Calculations on oxygen vacancy with 2 incorporated hydrogen atoms near the interface of monoclinic HfO<sub>2</sub>(001) on amorphous SiO<sub>2</sub> (2.5 Å into the monoclinic HfO2 from interface 1) with TASK (remark: one site in one model; shallow levels aren't counted; the passivant doesn't stay bonded at the defect; its depth differs with its charge) yield a stable charge with the Fermi level at the VBM of monoclinic HfO2 of 4 e and a stable charge with the Fermi level at the CBM of monoclinic HfO2 of -2 e.